DFT results

At the r2SCAN meta-GGA level, CaZnAsH in R3̄m, no. 166 shows a unit cell dimension a of 4.117 Å and a cell parameter along the c axis of 29.07 Å.
According to DFT-LDA, a nanosheet of ScSbS₃ in P2₁/m, no. 11 (1 layer) has a theoretical band-gap energy of 0.80 eV.
According to SG4, a (1 0 1) slab of MgZr₂As₂ in P4/mbm, no. 127 (12.8 Å film) has an E_vac − EF of 3.65 eV.
According to HSE06 hybrid DFT, a niobium atom occupying a zinc lattice site (site 4 of 5) in 15R-ZnS (6.67% Nb) has a theoretical largest gap near EF of 1.188 eV, a theoretical ε(lowest unoccupied) − ε(highest occupied) of 0.650 eV, a net magnetic moment of the simulation cell (spin only) of 3 Bohr magnetons and a maximum spin magnetic moment on a single atom of 1.894 Bohr magnetons. When undoped ZnS (sphalerite, F-43m) is measured, the band gap is 3.6 eV.
At the HSE06 hybrid DFT level, ordered Cs₀.₅NaLi₁.₅Bi in P3m1, no. 156 shows a mixing enthalpy with respect to P3m1 CsNa₅Bi₂ and P3m1 CsLi₅Bi₂ of 29.56 meV per atom.
At the PBEsol+DMFT level, Sc₃FeGa₃Sn₂ in P6̄2m, no. 189 shows a largest long-lived d-shell local moment in the paramagnetic state of 0.278 Bohr magnetons and a maximum instantaneous local moment of a d shell of 1.746 Bohr magnetons.
At the HSE06 hybrid DFT level, neutral tin on the calcium site (9-fold site) in Ca₅Sn₂Sb in I4/mcm, no. 140 (32-atom cell, from the pure elements) (remark: doubtful: it includes the strain energy of another functional's geometry) shows an E_form of 1.24 eV.
At the HSE06 hybrid DFT level, a (112̄0) slab of ordered In₀.₅Al₀.₅As₀.₂₅Sb₀.₇₅ in P3m1, no. 156 (6.6 Å film) shows an ionization energy of 5.40 eV.
At the r2SCAN meta-GGA level, NbWMo2Si2Ge6 in Imm2 shows an atomic volume of 14.9 A^3/atom.
According to optB88-vdW, Hf4Ru3Ir in I4/mmm (remark: doubtful: it includes the strain energy of another functional's geometry) has a formation enthalpy of -0.87 eV per atom.
At the HSE06 hybrid DFT level, a (1 0 0) slab of HfZr₅N₅ in C2/m, no. 12 (9.6 Å film) shows an E_vac − EF of 2.89 eV.
At the optB88-vdW level, neutral titanium on the rhodium site in TiRhP in P31m, no. 157 (27-atom cell, from the pure elements) (remark: doubtful: it includes the strain energy of another functional's geometry) shows an E_form of -0.06 eV.